According to r²SCAN, InNi2Zr2 (P4/mbm, No. 127) has a total magnetic moment per atom of 0.0 μB/atom.
According to HSE06, HfLa2O5 (Pnma, No. 62) has a total magnetic moment per atom of 0.0 μB/atom.
At the r2SCAN, intrinsic part, bands filled at 300 K level, GaHf3N (Cmcm, No. 63) shows a SHC for spin along the spin-current direction (r2SCAN) of 106 ħ/e S/cm and a σ_SH (r2SCAN) of -236 ħ/e S/cm.
According to r²SCAN, LaCuSe2 (P21/c) has a mass per unit volume of 6.40 g/cc, an energy relative to the most stable decomposition products of -17 meV atom⁻¹ and a cohesion energy of 4.76 eV/atom. In the lab, it shows a density of 6.65 g/cm³ (monoclinic, X-ray).
According to r²SCAN, Y2MnO4(AsO4) (I-4m2) has a Λ_50 at room temperature (phonon BTE, r2SCAN) of 34.5 nm and a four-phonon scattering fraction for heat-carrying modes at room temperature from the Boltzmann transport equation with r2SCAN of 6.9 %.
According to AMSET without the carriers' screening of phonons (r2SCAN's bands fitted to HSE06's, with spin-orbit coupling), RbKTe (P4/nmm) has a polar optical phonon (POP) fraction of intrinsic hole scattering at 600 K of 98 %, a ratio of the maximum p-type power factor along the best axis to the worst-axis power factor at the same carrier concentration (AMSET, 600 K) of 39.9, a peak thermoelectric power factor (PF) for holes along the most favorable axis calculated with AMSET at 600 K of 1.4 μW/(cm K²), a hole conductivity σ_p from AMSET (10¹⁹ holes/cm³, 600 K) of 1 S/cm and a μ_p from AMSET at 600 K and 10¹⁹ holes/cm³ of 1 cm²/Vs.
According to r²SCAN, Mo2Ti2V (I4/mmm, No. 139) has an E_form of 0.0 eV/atom.
According to r²SCAN, the (10-11) surface of hexagonal BaAl2O4 (P63) has a specific surface energy of 1.5 J/m^2.
At the HSE06 level, CdCu2S2SnTe2 (Fmm2, No. 42) shows a computed band gap of 0.6 eV.
At the the Bethe-Salpeter equation for an X-ray absorption spectrum (on r2SCAN's bands) level, FMoO4Tm (P21/c, No. 14) shows a Bethe–Salpeter O 1s photoabsorption cross section at the lowest-energy peak of 2.07 Mb.
According to r²SCAN, the (113) surface of B10Rh14Sr5 (Fmmm, No. 69) has a specific surface energy of 1.7 J/m^2.
According to r²SCAN, yttrium monocarbide (YC) (Fm-3m, No. 225) has an E_form of -0.1 eV/atom.
At the HSE06 level, aluminum monotelluride (AlTe) (P63/mmc, No. 194) shows a total magnetic moment per atom of 0.0 μB/atom.
According to r²SCAN, N3Sc2Ti2 (C2/m, No. 12) has an E_form of -1.8 eV/atom.
At the HSE06 level, pyrite-type tin dioxide shows a total magnetic moment per atom of 0.0 μB/atom.
According to GGA-PBEsol, the (001) surface of Mo7Zr (P4/mmm, No. 123) has a specific surface energy of 3.1 J/m^2.